a-SiO$_2$ with OH coverage of 4.1 nm⁻², Cl atom (bonded to Mo; one of 4 alike) of intact adsorbed MoOCl4, adsorbed at an areal density of 0.69/nm² by HSE06 ΔSCF on r²SCAN+rVV10 geometries (remark: not checked against measurements; one small patch, and a learned potential made the glass; the surface is metastable, as it has a lower form) => Cl 2p3/2 CLS vs. Mo-bonded Cl in gas-phase MoOCl$_4$ -1.01 eV
SiH2(NMe2)2 adsorbed on bare α-Al2O3(0001), coverage 0.73 × 10¹⁴ cm⁻², molecular state by r²SCAN+rVV10 (remark: partly dissociated, with a bond stretched by over 18%; a bond of the surface opens) => Bader net charge on the adsorbed molecule or its fragments 0.01 e, vacuum level shift ΔE$_{vac}$ due to adsorption -0.41 eV
Ru-on-Ru(0001) thermal ALD (precursor: Ru(ethylbenzene)(1,3-butadiene), reactant: H$_2$O), doses: 10 Pa for 2 s then 100 Pa for 10 s, with 5 s purges, PhEt: ethylbenzene by a mean-field microkinetic model on r²SCAN+rVV10//rev-vdW-DF2 (worse than guessing on published processes) (remark: this model missed its lab check; the precursor already loosens a ligand as it lands; the model has no sink for the precursor's carbon, so any that stays limits growth; self-limited growth) => net Ru loading per cycle at T = 400 °C 1.8 atoms/nm²
amorphous In-Ga-Zn oxide (In:Ga:Zn = 3:1:2), H atom (neighbours Zn at 1.68 Å (which has 3 O), Zn at 1.79 Å (4 O); nearest O at 2.58 and 2.59 Å) at interstitial H (charge 0; as H on metal; nearest metals Zn at 1.7 Å, Zn at 1.8 Å, Zn at 3.0 Å, In at 3.6 Å and In at 3.7 Å) by LAK on r²SCAN geometries (remark: a learned potential made the glass; the structure isn't a minimum in HSE06; this form is never the stable one in HSE06) => spin-up minus spin-down s-electron count in the atomic PAW sphere 0.082 electrons